First-principles data

When monoclinic P21/c HfO$_{2}$ co-doped with Mg (6.25%) and Nb (12.5%) on the cation sublattice (σ = 0, single SQS configuration, Hf$_{26}$Nb$_{4}$Mg$_{2}$O$_{64}$) is calculated with r2SCAN+rVV10, the crystallographic density is 9.345 g/cm3 and the effective infrared-active mode frequency is 341 cm-1.
We ran r2SCAN+rVV10 on Sc/P co-doped tetragonal Hf$_{0.5}$Zr$_{0.5}$O$_{2}$ (P42/nmc) with 9.38% Sc and 9.38% P on the cation sites (σ = 0, single SQS configuration, Hf$_{13}$Zr$_{13}$Sc$_{3}$P$_{3}$O$_{64}$) (remark: the tetragonal cell is distorted, and is tetragonal only on average) and found that its crystallographic density is 7.439 g/cm3.
We ran r2SCAN+rVV10 on Sc,P-codoped polar orthorhombic HfO$_{2}$ (Pca2₁) with 3.12% Sc and 3.12% P on the cation sites (σ = 0, single SQS configuration, Hf$_{30}$ScPO$_{64}$) and found that its crystallographic density is 10.093 g/cm3 and its effective infrared-active mode frequency is 307 cm-1.
When a random distribution of Cl on the Ni sublattice of cubic NiAl (Pm$\bar{3}$m, cubic) (concentration 6% on the nickel sublattice, 2.8 per 100 sites overall) is calculated with DFT-PBEsol, the volumetric mass density is 5.82 g/cm3 and the (V − V$_{perfect}$)/V$_{perfect}$ at equal number of lattice sites (uncertainty ≥ 0.5 pp) is 3.0 %.
We ran DFT-r2SCAN on amorphous NbN (remark: not checked against measurements; a learned potential made the glass) and found that its density is 7.47 g/cm³ and its rough bulk modulus is 240 GPa.
When polar orthorhombic (Pca21) Hf0.25Zr0.75O2 with Mg on 6.25% of the cation sites and compensating vacancies on 3.12% of the O sites (stress-free, one quasi-random Zr23Hf7Mg2O62 cell) is calculated with r2SCAN+rVV10, the crystallographic density is 6.771 g/cm3 and the effective infrared-active mode frequency is 297 cm-1.
We ran r2SCAN+rVV10 on vacancy-compensated Ho-doped Pca2₁ HfO$_{2}$, Ho on 12.5% of cation sites and vacancies on 3.12% of O sites (σ = 0, single SQS configuration, Hf$_{28}$Ho$_{4}$O$_{62}$) and found that its crystallographic density is 10.192 g/cm3 and its effective infrared-active mode frequency is 290 cm-1.
When tetragonal (P42/nmc) Hf$_{0.25}$Zr$_{0.75}$O$_{2}$:Gd with Gd at a cation-site fraction of 6.25% and compensating V_O at an O-site fraction of 1.56% (σ = 0, single SQS configuration, Zr$_{23}$Hf$_{7}$Gd$_{2}$O$_{63}$) is calculated with r2SCAN+rVV10, the crystallographic density is 7.180 g/cm3 and the effective infrared-active mode frequency is 220 cm-1.
When a random distribution of As on the Mo sublattice of cubic Mo (Im$\bar{3}$m, cubic) (3.0 defects per 100 lattice sites) is calculated with DFT-PBEsol, the volumetric mass density is 10.4 g/cm3 and the (V − V$_{perfect}$)/V$_{perfect}$ at equal number of lattice sites (uncertainty ≥ 0.5 pp) is -0.3 %.
We ran DFT-PBEsol on a random distribution of S on the Rh sublattice of cubic Rh (Fm$\bar{3}$m, cubic) (5.8 defects per 100 lattice sites) (remark: many defects may have changed form on relaxing) and found that its volumetric mass density is 12.1 g/cm3 and its (V − V$_{perfect}$)/V$_{perfect}$ at equal number of lattice sites (uncertainty ≥ 0.5 pp) is 0.8 %.
When solid Fe(C13H9)(C5H5) (C13H9 has SMILES c1ccc2c(c1)cc1cccc[c-]12) (molecular crystal, space group Cmc21, 2 formula units per primitive cell) is calculated with rev-vdW-DF2, the dens. is 1.498 g/cm3, the shortest cell axis length is 8.932 Å, the middle lattice constant is 9.477 Å, the lattice constant along the longest cell axis is 14.991 Å and the frequency of the lowest optical mode at the Γ point is 44 cm-1.
We ran DFT-PBEsol on N atoms dispersed at random in the lattice interstices of hexagonal Co (P6$_{3}$/mmc, hexagonal) (concentration of 12.0 per 100 lattice sites, magnetic moments initialized parallel) and found that its volumetric mass density is 9.07 g/cm3 and its (V − V$_{perfect}$)/V$_{perfect}$ at equal number of lattice sites (uncertainty ≥ 0.5 pp) is 7.3 %.
We ran r2SCAN+rVV10 on m-ZrO$_{2}$ (space group P21/c) with substitutional Al at 3.12% of cation sites and Cl at 1.56% of anion sites (σ = 0, single SQS configuration, Zr$_{31}$AlO$_{63}$Cl) and found that its crystallographic density is 5.737 g/cm3 and its effective infrared-active mode frequency is 347 cm-1.
When a random distribution of Re on the Al sublattice of cubic Al (Fm$\bar{3}$m, cubic) (12.0 defects per 100 lattice sites) is calculated with DFT-PBEsol, the volumetric mass density is 4.98 g/cm3 and the (V − V$_{perfect}$)/V$_{perfect}$ at equal number of lattice sites (uncertainty ≥ 0.5 pp) is -5.0 %.
When randomly placed Mg atoms on Al sites in CuAl2 (I4/mcm) (11.9 per 100 lattice sites, or 18% of the Al sites) is calculated with DFT-PBEsol, the volumetric mass density is 4.33 g/cm3 and the (V − V$_{perfect}$)/V$_{perfect}$ at equal number of lattice sites (uncertainty ≥ 0.5 pp) is 3.0 %.
We ran r2SCAN+rVV10 on wurtzite-structure BeO with 25% of its cation sites occupied by Zn (σ = 0, single SQS configuration, Be$_{36}$Zn$_{12}$O$_{48}$) and found that its crystallographic density is 4.110 g/cm3, its ω$_{eff}$,⊥ of the polar phonons (⊥ c) is 605 cm-1 and its effective polar phonon frequency for E ∥ c is 573 cm-1.